GaN–a-Tm0.8Al0.2O1.09N0.27 interface | dielectric-dependent PBE0 (remark: a learned potential made the glass; 4f levels left out) | theoretical insulator band gap 4.286 eV
I41/amd TiO2(112) on Pm-3m SrTiO3(100) | r2SCAN+rVV10 with HSE06 band edges (remark: this method missed its lab check) | valence band discontinuity ΔEv (positive if higher in TiO2) -0.31 eV | conduction band discontinuity ΔEc (positive if higher in TiO2) -0.05 eV [expt.: the interface of SrTiO3 with TiO2 (anatase): valence band offset = 0.2 eV (TiO2's edge is the higher)]